Calculated properties

formula & symmetry & case & method & remark & result \\
\hline
HoNaTe2 & R-3m, #166 & carriers: electrons & full matrix elements in PBEsol, on HSE06's bands & - & μe from full e–ph matrix elements 66 cm2/V·s \\
Ag3YTe3 & R-3, #148 & - & full matrix elements in PBEsol, on HSE06's bands & not converged & μe from full e–ph matrix elements 200 cm2/V·s \\
ordered In0.5Ga0.25Al0.25Se & P3m1, #156 & carriers: electrons & full matrix elements in PBEsol, on HSE06's bands & - & μe from full e–ph matrix elements 530 cm2/V·s \\
delafossite copper gallium oxide & R-3m, #166 & carriers: electrons & full matrix elements in PBEsol, on HSE06's bands & - & μe from full e–ph matrix elements 250 cm2/V·s \\
Al2CuAgS4 & I-42m, #121 & - & full matrix elements in PBEsol, on HSE06's bands & - & μe from full e–ph matrix elements 480 cm2/V·s \\
α-PbO2-type germanium dioxide & Pbcn, #60 & carriers: electrons & full matrix elements in PBEsol, on HSE06's bands & - & μe from full e–ph matrix elements 540 cm2/V·s \\
cubic boron antimonide & - & carriers: electrons & full matrix elements in PBEsol, on HSE06's bands & - & μe from full e–ph matrix elements 450 cm2/V·s \\
BiMg2GaO6 & R3 & carriers: electrons & full matrix elements in PBEsol, on HSE06's bands & - & μe from full e–ph matrix elements 180 cm2/V·s \\
orthorhombic calcium metagermanate perovskite & - & carriers: electrons & full matrix elements in PBEsol, on HSE06's bands & - & μe from full e–ph matrix elements 140 cm2/V·s \\
MgBiSbO6 & P42nm, #102 & carriers: electrons & full matrix elements in PBEsol, on HSE06's bands & - & μe from full e–ph matrix elements 310 cm2/V·s \\
titanium dioxide & Pmmn, #59 & carriers: both & full matrix elements in PBEsol, on HSE06's bands & - & μe from full e–ph matrix elements 16 cm2/V·s; μh from full matrix elements 27 cm2/V·s \\
gallium(II) sulfide & R3m, #160 & carriers: electrons & full matrix elements in PBEsol, on HSE06's bands & - & μe from full e–ph matrix elements 130 cm2/V·s \\
ordered Ge0.125Si0.875C & Pmm2, #25 & carriers: both & full matrix elements in PBEsol, on HSE06's bands & - & μe from full e–ph matrix elements 1900 cm2/V·s; μh from full matrix elements 350 cm2/V·s \\
RhRbTe2 & P-3m1, #164 & - & full matrix elements in PBEsol, on HSE06's bands & - & μe from full e–ph matrix elements 470 cm2/V·s \\
Ga2ZnSiAs4 & I-42m, #121 & carriers: electrons & full matrix elements in PBEsol, on HSE06's bands & - & μe from full e–ph matrix elements 2300 cm2/V·s \\
A-lanthanum oxide & - & carriers: electrons & full matrix elements in PBEsol, on HSE06's bands & - & μe from full e–ph matrix elements 14 cm2/V·s \\
delafossite CuInO2 & R-3m & carriers: electrons & full matrix elements in PBEsol, on HSE06's bands & - & μe from full e–ph matrix elements 190 cm2/V·s \\
ordered Ge0.25Si0.75C & P-4m2, #115 & carriers: electrons & full matrix elements in PBEsol, on HSE06's bands & - & μe from full e–ph matrix elements 1800 cm2/V·s \\
BeP2 & P21/c & carriers: electrons & full matrix elements in PBEsol, on HSE06's bands & - & μe from full e–ph matrix elements 420 cm2/V·s \\
TaGaZn2N4 & I-4, #82 & carriers: electrons & full matrix elements in PBEsol, on HSE06's bands & - & μe from full e–ph matrix elements 200 cm2/V·s \\
In2S3 & R-3c & - & full matrix elements in PBEsol, on HSE06's bands & - & μe from full e–ph matrix elements 920 cm2/V·s \\
LiNbO3-type zinc metagermanate & - & carriers: electrons & full matrix elements in PBEsol, on HSE06's bands & - & μe from full e–ph matrix elements 280 cm2/V·s \\
Ba2CuBi & Fm-3m & carriers: electrons & full matrix elements in PBEsol, on HSE06's bands & - & μe from full e–ph matrix elements 680 cm2/V·s \\
Th3P4-type Ti3N4 & I-43d & carriers: electrons & full matrix elements in PBEsol, on HSE06's bands & - & μe from full e–ph matrix elements 490 cm2/V·s \\